Ag1 Pt1 [P4/nmm] by SOGGA => density of states within about 0.2 eV of the Fermi level 0.876 states/eV per atom, mean Fermi velocity 4.061 10⁵ m/s, Drude plasma energy (mean over directions) 6.109 eV, Drude plasma energy (in the basal plane) 6.822 eV, Drude plasma energy (along c) 4.347 eV, resistivity times mean free path, ρλ (mean over directions) 8.038 10⁻¹⁶ Ω m²
In1 Pd2 Pt1 [P4/mmm] by DFT (PBEsol) => density of states within about 0.2 eV of the Fermi level 0.804 states/eV per atom, mean Fermi velocity 3.625 10⁵ m/s, shear modulus (Hill average) 58.24 GPa, Young's modulus (Hill average) 158.6 GPa, elastic constant C11 238.1 GPa, elastic constant C12 163.0 GPa
Pt1 Rh5 [P4/mmm] by DFT-LDA => density of states within about 0.2 eV of the Fermi level 1.422 states/eV per atom
N3 Sc2 Ti1 [Immm] by r2SCAN+rVV10 => density of states within about 0.2 eV of the Fermi level 0.235 states/eV per atom
C1 Fe2 Ga2 Y1 [P4/mmm] by DFT (PBEsol) => density of states within about 0.2 eV of the Fermi level 0.612 states/eV per atom
TaSi [Pnma] by LDA (VWN) => density of states within about 0.2 eV of the Fermi level 0.538 states/eV per atom
Ag2 Au1 Zn1 [P4/mmm] by DFT (PBEsol) => density of states within about 0.2 eV of the Fermi level 0.284 states/eV per atom, mean Fermi velocity 10.73 10⁵ m/s, shear modulus (Hill average) 32.85 GPa, Young's modulus (Hill average) 90.93 GPa, elastic constant C11 152.9 GPa, elastic constant C12 121.8 GPa
γ''-NbNi3 [I4/mmm], ε_[110] = -0.5%, uniaxial by DFT (PBEsol) => density of states within about 0.2 eV of the Fermi level 0.415 states/eV per atom, mean Fermi velocity 4.044 10⁵ m/s, energy relative to the unstrained cell 0.269 meV/atom, uniaxial stress, positive in tension -1.470 GPa
Ga1 N1 Sr1 [P4/nmm], ε_[100] = -1%, uniaxial by DFT (PBEsol) => density of states within about 0.2 eV of the Fermi level 0.174 states/eV per atom, energy relative to the unstrained cell 0.503 meV/atom, uniaxial stress, positive in tension -0.903 GPa
BaCuSn3 [I4mm] by r2SCAN+SOC => density of states within about 0.2 eV of the Fermi level 0.241 states/eV per atom
Ge2S2SeTe [P3m1], on the lattice of Sn2S2SeTe by rMS-RPBEl => density of states within about 0.2 eV of the Fermi level 0.656 states/eV per atom
Ga1 Sc1 Y1 [P4/nmm] by SCAN => density of states within about 0.2 eV of the Fermi level 1.192 states/eV per atom